Task: estimate the HSE06 result for hexagonal Zn3Pt2Sr (P6/mmm, no. 191).
Answer: density of states within about 0.4 eV of the Fermi level 0.311 states/eV per atom